## alpha-Al2O3 (R-3c), C on Al's site next to Zr on Al's site, charge +1, spin 1/2, about C3 symmetry, nucleus: O with 2 Al at 1.77 to 1.80 Å and 1 Zr at 2.00 Å, 2.66 Å from the atom with the most spin, mean of 3 alike
DD-PBE0 on HSE06 geometries results
remark: this charge is never the stable one
isotropic ¹⁷O hyperfine coupling a: -6.75 MHz
axial ¹⁷O hyperfine coupling b (A∥ = a + 2b): -3.15 MHz
quadrupole coupling eQVzz/h of ¹⁷O: -3.07 MHz
net spin on the atom (in its Voronoi cell): 0.020 electrons

## monoclinic ZrO2 (P21/c), C on O's site next to Sc on Zr's site, charge +1, spin 1, on the O site with 3 Zr at a mean 2.09 Å, about C1 symmetry, nucleus: O with 4 Zr at 2.12 to 2.33 Å, 2.59 Å from the atom with the most spin
HSE results
isotropic ¹⁷O hyperfine coupling a: -11.3 MHz
axial ¹⁷O hyperfine coupling b (A∥ = a + 2b): -2.75 MHz
quadrupole coupling eQVzz/h of ¹⁷O: -0.95 MHz
field-gradient asymmetry η: 0.47
net spin on the atom (in its Voronoi cell): 0.039 electrons
net s spin on the atom (in its PAW sphere): 0.003 electrons

## quartz-type GeO₂, pair made of the Ge vacancy and H at an interstitial site, charge 0, spin 1/2, about C1 symmetry, nucleus: O with 2 Ge at 1.74 to 1.75 Å, 2.9 Å from the atom with the most spin
r2SCAN on HSE06 geometries results
remark: in a test radical the isotropic part was over 25% off the all-electron value
isotropic ¹⁷O hyperfine coupling a: -10.9 MHz
axial ¹⁷O hyperfine coupling b (A∥ = a + 2b): -3.59 MHz

## MgO, Ni incorporated on the Mg sublattice, charge -1, spin 1/2, about D2h symmetry, nucleus: O with 5 Mg at 1.99 to 2.09 Å and 1 Ni at 2.23 Å, 2.23 Å from the atom with the most spin, mean of 2 alike
DD-PBE0 on HSE06 geometries results
isotropic ¹⁷O hyperfine coupling a: -9.53 MHz
axial ¹⁷O hyperfine coupling b (A∥ = a + 2b): -2.42 MHz
quadrupole coupling eQVzz/h of ¹⁷O: -0.17 MHz
net spin on the atom (in its Voronoi cell): 0.006 electrons

## monoclinic HfO₂, pair made of C incorporated on the O sublattice and La incorporated on the Hf sublattice, charge -2, spin 1/2, on the O site with 4 Hf at a mean 2.20 Å, about C1 symmetry, nucleus: O with 2 Hf at 1.97 to 2.05 Å and 1 La at 2.27 Å, 4.43 Å from the atom with the most spin
DD-PBE0 on HSE06 geometries results
isotropic ¹⁷O hyperfine coupling a: -10.2 MHz
axial ¹⁷O hyperfine coupling b (A∥ = a + 2b): -2.15 MHz
quadrupole coupling eQVzz/h of ¹⁷O: 1.61 MHz
net spin on the atom (in its Voronoi cell): 0.013 electrons

## HfZrO₄ (#7), Sc incorporated on the Hf sublattice, polar orthorhombic phase, Hf and Zr in alternate (001) planes, charge +1, spin 1, about C1 symmetry, nucleus: O with 2 Zr at 2.06 to 2.14 Å and 1 Hf at 2.15 Å, 2.68 Å from the atom with the most spin
PBEsol on HSE06 geometries results
remark: a lower, rearranged state exists
isotropic ¹⁷O hyperfine coupling a: -2.19 MHz
axial ¹⁷O hyperfine coupling b (A∥ = a + 2b): -6.80 MHz
quadrupole coupling eQVzz/h of ¹⁷O: 0.86 MHz
net spin on the atom (in its Voronoi cell): 0.088 electrons

## β-Ga₂O₃ (#12), pair made of Mg incorporated on the Ga sublattice and Mg incorporated on the Ga sublattice, charge 0, spin 1, on the Ga site with 4 O at a mean 1.84 Å and the Ga site with 6 O at a mean 2.00 Å, about C1 symmetry, nucleus: O with 1 Ga at 1.88 Å and 2 Mg at 1.97 to 2.08 Å, with the most spin
PBEsol on HSE06 geometries results
isotropic ¹⁷O hyperfine coupling a: -14.4 MHz
axial ¹⁷O hyperfine coupling b (A∥ = a + 2b): -44.3 MHz
quadrupole coupling eQVzz/h of ¹⁷O: -7.87 MHz
net spin on the atom (in its Voronoi cell): 0.585 electrons

## rutile (TiO₂), Cr incorporated on the Ti sublattice, charge +1, spin 1/2, about C1 symmetry, nucleus: O with 1 Cr at 1.90 Å and 2 Ti at 1.92 to 2.07 Å, 1.9 Å from the atom with the most spin
HSE results
isotropic ¹⁷O hyperfine coupling a: 3.58 MHz
axial ¹⁷O hyperfine coupling b (A∥ = a + 2b): -5.79 MHz
quadrupole coupling eQVzz/h of ¹⁷O: -3.30 MHz
field-gradient asymmetry η: 0.39
net spin on the atom (in its Voronoi cell): -0.003 electrons
net s spin on the atom (in its PAW sphere): -0.001 electrons

## α-quartz SiO₂ (#154), pair made of Ge incorporated on the Si sublattice and Cu at an interstitial site, charge 0, spin 1/2, about C1 symmetry, nucleus: O with 1 Si at 1.61 Å, 1 Cu at 1.93 Å and 1 Ge at 2.09 Å, 1.93 Å from the atom with the most spin
HSE results
remark: this charge is never the stable one
isotropic ¹⁷O hyperfine coupling a: -179 MHz
axial ¹⁷O hyperfine coupling b (A∥ = a + 2b): -31.2 MHz
quadrupole coupling eQVzz/h of ¹⁷O: -3.06 MHz
field-gradient asymmetry η: 0.80
net spin on the atom (in its Voronoi cell): 0.190 electrons
net s spin on the atom (in its PAW sphere): 0.020 electrons

## cubic Y₂O₃ (#206), pair made of H at an interstitial site and an O self-interstitial, charge 0, spin 1/2, about C1 symmetry, nucleus: O with 4 Y at 2.25 to 2.30 Å, 2.77 Å from the atom with the most spin
r2SCAN on HSE06 geometries results
remark: this charge is never the stable one; in a test radical the isotropic part was over 25% off the all-electron value
isotropic ¹⁷O hyperfine coupling a: -8.98 MHz
axial ¹⁷O hyperfine coupling b (A∥ = a + 2b): -6.90 MHz

## HfSiO4 (I41/amd), B on Si's site next to P on Si's site, charge -1, spin 1/2, about C1 symmetry, nucleus: O with 1 P at 1.68 Å and 2 Hf at 2.11 to 2.14 Å, 1.68 Å from the atom with the most spin
HSE results
remark: this charge is never the stable one
isotropic ¹⁷O hyperfine coupling a: -149 MHz
axial ¹⁷O hyperfine coupling b (A∥ = a + 2b): -26.7 MHz
quadrupole coupling eQVzz/h of ¹⁷O: -4.31 MHz
field-gradient asymmetry η: 0.66
net spin on the atom (in its Voronoi cell): 0.169 electrons
net s spin on the atom (in its PAW sphere): 0.016 electrons